Relaxed structures from a DFT study of interstitial B in GaAl3P4 (P-43m)

They can include metastable forms and reference structures, such as a clean host or a free molecule. Learned potentials proposed many of the starting structures, and made any amorphous part.

A periodic cell (Al18BGa6P24, charge -1, net moment 2 μB), relaxed in DD-RSH-CAM with forces of up to 0.15 eV/Å left:
49
Lattice="-5.4726 -5.4726 5.4726 -5.4726 5.4726 5.4726 -5.4726 0 -10.9453" pbc="T T T"
P -6.848 1.362 -6.926
Al -8.319 -2.766 -5.497
Ga -5.488 0.019 -5.52
Al -8.215 2.706 -5.517
B -10.044 -3.899 -4.596
P -6.852 -1.368 -4.183
P -9.576 1.358 -4.125
P -8.765 -3.72 -3.294
Al -10.949 -2.77 -2.852
Al -5.542 -2.769 -2.757
Al -2.788 -0.052 -2.816
Al -8.22 -0.038 -2.772
Al -10.976 2.705 -2.769
Al -5.451 2.682 -2.764
Al -13.667 -0.02 -2.708
P -9.626 -1.361 -1.396
P -4.134 -1.407 -1.412
P -6.854 1.34 -1.404
P -12.341 1.374 -1.348
P -9.602 4.011 -1.346
Al -8.22 -2.76 -0.075
Ga -10.937 0.016 -0.001
Ga -5.481 -0.024 -0.03
Al -8.215 2.671 0.006
P -9.57 -4.116 1.305
P -12.279 -1.445 1.336
P -6.874 -1.386 1.328
P -4.113 1.361 1.327
P -9.585 1.353 1.401
P -6.838 4.05 1.354
Al -5.513 -2.748 2.71
Al -8.215 -0.03 2.73
Al -2.744 -0.016 2.673
Al -5.466 2.707 2.728
Al -13.456 -0.241 2.962
P -6.939 -4.141 3.975
P -4.133 -1.355 4.036
P -9.571 -1.409 4.089
P -6.858 1.355 4.083
P -4.121 4.083 4.089
P -12.178 1.285 4.237
Ga -5.526 -5.402 5.386
Al -8.196 -2.772 5.428
Ga -5.483 -0.01 5.446
Al -8.217 2.73 5.453
Ga -10.829 -0.044 5.577
P -6.878 -1.362 6.804
P -6.84 4.091 6.794
P -9.517 1.381 6.901

A periodic cell (Al18BGa6P24, charge +2, atomic moments summing to 0.5 μB), relaxed in r2SCAN:
49
Lattice="-5.4726 -5.4726 5.4726 -5.4726 5.4726 5.4726 -5.4726 0 -10.9453" pbc="T T T"
P -9.535 -1.326 -6.85
P -6.787 1.382 -6.914
Al -8.178 2.758 -5.639
Al -8.198 -2.69 -5.48
Ga -5.484 0.076 -5.476
P -9.57 -4.063 -4.144
P -6.787 -1.366 -4.139
P -12.271 -1.316 -4.123
P -9.423 1.515 -3.998
B -8.535 3.12 -3.125
Al -10.906 -2.685 -2.778
Al -11.068 2.751 -2.752
Al -8.103 -0.011 -2.69
Al -2.694 0.001 -2.748
Al -5.404 2.674 -2.695
P -9.431 4.003 -1.516
P -6.782 -4.061 -1.362
P -9.547 -1.369 -1.37
P -4.059 -1.359 -1.388
P -12.35 1.371 -1.369
P -6.749 1.32 -1.328
Ga -10.884 0.076 -0.082
Al -8.156 -2.709 0.006
Ga -5.392 -0.033 0.026
Al -8.121 2.678 0.007
P -9.52 -4.108 1.331
P -1.365 -1.34 1.326
P -6.818 4.116 1.34
P -6.798 -1.358 1.375
P -9.563 1.366 1.363
P -4.063 1.39 1.355
P -12.406 -1.469 1.472
Al -5.443 -2.725 2.733
Al -8.177 -0.007 2.722
Al -2.722 0.021 2.699
Al -13.646 0.175 2.723
Al -10.896 2.763 2.727
Al -5.447 2.75 2.691
P -6.815 -4.087 4.09
P -9.545 -1.359 4.086
P -6.827 1.412 4.064
Ga -5.51 0.015 5.373
Al -8.199 2.744 5.448
Al -8.175 -2.716 5.454
Ga -10.908 -0.003 5.46
P -9.557 1.39 6.82
Al -8.21 0.018 8.161
P -9.572 -1.337 9.531
Ga -10.93 0.018 10.915

A periodic cell (Al18BGa6P24, atomic moments summing to 0.3 μB), relaxed in r2SCAN:
49
Lattice="-5.4726 -5.4726 5.4726 -5.4726 5.4726 5.4726 -5.4726 0 -10.9453" pbc="T T T"
P -6.726 1.296 -6.925
P -9.569 -1.406 -6.768
Al -8.011 -2.688 -5.518
Ga -5.371 -0.005 -5.525
Al -8.009 2.675 -5.488
Ga -10.902 0 -5.441
P -9.232 -4.158 -4.188
P -12.225 -1.41 -4.105
P -6.722 -1.322 -4.117
P -9.475 1.377 -4.146
Al -10.806 -2.85 -2.855
Al -8.134 0.006 -2.755
Al -2.822 -0.019 -2.764
Al -10.819 2.787 -2.808
Al -13.523 0 -2.735
P -9.495 -1.421 -1.445
P -12.149 1.398 -1.422
P -6.783 1.374 -1.356
P -9.464 4.118 -1.4
P -4.116 -1.372 -1.319
P -14.771 -1.303 -1.254
Al -8.148 -2.721 0.003
Ga -10.844 -0.029 -0.05
Ga -0.763 -0.032 0.043
Al -8.154 2.729 0.012
B -15.249 -0.095 0.141
Ga -5.46 0.027 0.071
P -9.546 -4.086 1.325
P -12.174 -1.392 1.356
P -6.804 -1.377 1.424
P -9.528 1.365 1.363
P -6.839 4.095 1.443
P -1.635 -1.54 1.509
P -4.131 1.442 1.48
Al -10.902 2.733 2.74
Al -5.456 -2.773 2.805
Al -10.863 -2.744 2.752
Al -13.497 -0.024 2.753
Al -8.167 0.018 2.77
Al -2.818 0 2.816
Al -5.436 2.85 2.906
P -7.099 -3.989 4.044
P -9.587 -1.311 4.138
P -12.233 1.388 4.156
P -6.823 1.387 4.17
Al -8.293 -2.65 5.546
Ga -10.967 -0.015 5.539
Al -8.334 2.627 5.507
P -9.603 1.27 6.934

A periodic cell (Al18BGa6P24, atomic moments summing to 0.4 μB), relaxed in r2SCAN with forces of up to 0.15 eV/Å left:
49
Lattice="-5.4726 -5.4726 5.4726 -5.4726 5.4726 5.4726 -5.4726 0 -10.9453" pbc="T T T"
B -5.317 -0.091 -9.78
P -6.713 -1.294 -9.304
Al -8.227 -0.003 -8.071
P -9.577 -1.425 -6.759
P -6.926 1.402 -6.694
Ga -10.905 -0.007 -5.433
Ga -5.562 -0.033 -5.404
Al -8.314 -2.854 -5.329
Al -8.292 2.796 -5.348
P -12.239 -1.405 -4.098
P -4.173 1.377 -4.112
P -6.906 -1.434 -4.019
P -9.624 1.38 -4.005
P -9.65 -4.158 -3.752
Al -13.584 -0.001 -2.795
Al -2.78 -0.009 -2.843
Al -5.457 -2.743 -2.662
Al -8.234 -0.003 -2.677
Al -5.477 2.746 -2.685
Al -10.993 -2.692 -2.537
Al -10.956 2.679 -2.532
P -4.031 -1.365 -1.368
P -6.787 -4.091 -1.251
P -9.589 -1.322 -1.253
P -6.841 1.369 -1.346
P -12.366 1.294 -1.235
P -9.588 4.075 -1.217
Ga -5.441 -0.013 -0.048
Al -8.21 -2.728 0.057
Ga -10.953 -0.002 0.136
Al -8.184 2.711 0.072
P -4.031 1.267 1.325
P -6.821 -1.31 1.352
P -6.783 4.109 1.362
P -12.353 -1.346 1.48
P -9.559 1.374 1.459
Al -5.406 -2.653 2.644
Al -5.441 2.624 2.61
Al -8.165 0.015 2.793
Al -13.66 -0.023 2.941
P -6.919 -3.988 3.833
P -9.518 -1.385 4.139
P -6.769 1.387 4.134
Al -8.145 -2.775 5.491
Ga -10.837 0.027 5.513
Al -8.034 2.863 5.507
P -9.438 1.448 6.831
P -9.448 -1.536 9.312
Ga -10.917 -0.024 10.175
